First-principles data

the loss of one O atom from adsorbed CHCO to the Rh(100) surface, leaving CHC* and O* was studied in RPBE//rev-vdW-DF2 (remark: not checked against measurements), where its reaction energy at infinite separation of the adsorbed species equals 0.15 eV.